DFT results

## B4 Nb3 Ti1 in Cm, monoclinic
GGA-PBEsol results
longitudinal speed of sound in a polycrystal: 8.783 km/s
transverse speed of sound in a polycrystal: 5.435 km/s
elastic Debye temperature: 802.1 K

## Ga4 Ge3 Si1 Te4 in Cm, monoclinic
PET-OMAD-S (machine-learned potential) results
remark: doubtful: it includes the strain energy of another functional's geometry
energy of mixing from GaGeTe and GaSiTe in the R-3m structure: 0.332 meV/atom

## Cu2 In2 S1 Se3 in C2, monoclinic
r2SCAN meta-GGA results
volume: 23.7 Å³/atom

## Ba3 Ge2 Sr1 Te8 in Pm, monoclinic
GGA-PBEsol results
formation energy: -1.00 eV/atom

## C1 P1 Sb2 Zr4 in P-3m1, trigonal
GGA-PBEsol results
density of states within about 0.2 eV of the Fermi level: 0.539 states/eV per atom
shear modulus (Hill average): 51.17 GPa
Young's modulus (Hill average): 136.4 GPa
elastic constant C11: 162.6 GPa
elastic constant C12: 119.6 GPa
elastic constant C13: 112.8 GPa

## Mg3Cd3S4Se2 in P4mm
HSE06 hybrid DFT results
calculated smallest direct gap: 2.127 eV

## Ti2TaNbGe2 in P-4m2
MS1 results
volume: 16.9 Å³/atom

## Cu3 Li1 S1 Se1 in P3m1, trigonal
r2SCAN+SOC results
electron effective mass: 0.25 m_e

## Nb2CSb MAX phase
r2SCAN meta-GGA results
resistivity at 300 K: 38.4 μΩ cm

## Ga2 Nb1 O8 Ta1 in P2, monoclinic
HSEsol+SOC results
bulk modulus: 232 GPa

## Pb4 S1 Se2 Te1 in P4/mmm, tetragonal
PET-OMat-S (machine-learned potential) results
lowest optical phonon at the zone centre (negative if imaginary): -61.23 cm⁻¹

## Cu3VSe3Te in R3m
MS-B86bl results
formation energy: -0.39 eV/atom

## tetradymite-type Bi2Te2Se in R-3m, -1.5% uniaxial strain along [1-100]
r2SCAN+D3(BJ) results
mean transverse strain: 0.492 %

## Ge5 S2 Se2 Te1 in R3m, rhombohedral
PET-MAD-S 1.6 (machine-learned potential) results
lowest optical phonon at the zone centre (negative if imaginary): 39.11 cm⁻¹

## Mg3ZnO4 in Pmm2, at 4 GPa
r2SCAN meta-GGA results
volume: 10.8 Å³/atom

## Hf1 P2 Ti2 Zr1 in I4mm, tetragonal
HSE12s results
calculated band gap: 0.00 eV

## ordered SnSb0.5As2.5 in Fmm2, orthorhombic
HSE06 hybrid DFT results
calculated band gap: 0.00 eV

## strontium hexafluorogermanate in Fm-3m, cubic
HISS results
remark: without LO-TO splitting
highest zone-center phonon: 683 cm-1

## cubic double perovskite strontium aluminum tantalate, +2% isotropic strain within the (110) plane
GGA-PBEsol results
static dielectric constant: 31.3
experiment: unstrained Sr(Al0.5Ta0.5)O3 (cubic, Fm-3m): static permittivity 11.78 (ordered)

## ordered AlP0.5Sb0.5 in C2/m, monoclinic, lattice parameters set to Ga2PSb values
r2SCAN meta-GGA results
remark: without LO-TO splitting
highest zone-center phonon: 306 cm-1

## Ga3AlP2As2 in Fmm2
r2SCANh results
calculated smallest direct gap: 2.216 eV

## La2 Pd1 Sn1 in P4/mmm, tetragonal
GGA-PBEsol results
remark: doubtful: the cell and its end members may not have kept one structure
energy of mixing from Pd3Sn and La3Sn in the Pm-3m structure: -134.7 meV/atom

## Ga1 Ni3 in I4/mmm, tetragonal
r2SCAN+rVV10 results
density of states within about 0.2 eV of the Fermi level: 1.311 states/eV per atom
mean Fermi velocity: 1.831 10⁵ m/s

## ordered Mg2Si0.5Ge0.5 in R-3m, rhombohedral
GGA-PBEsol results
remark: without LO-TO splitting
highest zone-center phonon: 284 cm-1